* Y in place of Hf paired with a vacancy of O at the 180° domain wall on (100) in polar orthorhombic (Pca21) HfO2, with the tetragonal pattern kept and the polar layers in register, charge +1, defect at (0, 0, 0) and (0.25, -0.25, -0.25) of the non-polar parent's cell, 3-fold O site, one defect per 51 Å² of wall: PBEsol on r2SCAN+rVV10 geometries (remark: not checked against measurements; uncorrected for its images' field, which can attract the wall) magnitude of the defect energy difference between the two domains 0.223 eV